crystal	space group	case	theory	result
cubic Al2Zr3N	P4_132, #213	-	r2SCANh	density 5.66 g/cc; decomposition energy (negative if stable) 65 meV per atom
tetragonal Ga2Rh2La	P4/nmm, #129	-	DFT-PBEsol	density 8.74 g/cc; DOS at the Fermi level 0.49 per eV per atom
Ga3AlP4	P-43m	Co on Ga's site	the study of a defect (r2SCAN, against HSE06's band edges)	mid-gap defect formation energy in the most favourable chemical-potential limit 1.25 eV
cubic Ti8CN7	Fm-3m, #225	spin-unpolarized	DFT-r2SCAN	density 5.36 g/cc; energy of cohesion 6.75 eV per atom; DOS at the Fermi level 0.381 per eV per atom
orthorhombic BaGe	Pnma, #62	-	r2SCAN+rVV10	modulus of rigidity (G) 25 GPa; Young's modulus (Y) 61 GPa
CoNiSi	Pnma	-	DFT-r2SCAN	average energy of a set of vacancies 1.21 eV
orthorhombic InZnIr (112)	Pnma, #62	-	DFT-r2SCAN	work function Φ 4.36 eV
orthorhombic Ga2Ni2Sr (111)	Fddd, #70	-	RPBE	adsorption energy of atomic hydrogen at the GGA-RPBE level -0.17 eV
orthorhombic NiTiP	Pnma, #62	helium interstitial defect	DFT-r2SCAN	change in total magnetization of the cell upon insertion of one He atom 0.00 μ_B
monoclinic CdCu2GeTe2S2	C2, #5	-	the study of doping limits (r2SCAN, against HSE06's band edges)	n-type doping limit below the conduction band minimum 0.41 eV; p-type doping limit relative to the valence band maximum 0.01 eV; larger of the n-type and p-type doping limits 0.41 eV
tetragonal ordered Sr0.8Ca0.2O	I4/m, #87	neutral oxygen vacancy	DFT-r2SCAN	change in net spin moment caused by a single vacancy 0.00 μ_B
ScNi3	Pm-3m	(111) surface	DFT-r2SCAN	surface energy 2.02 J/m2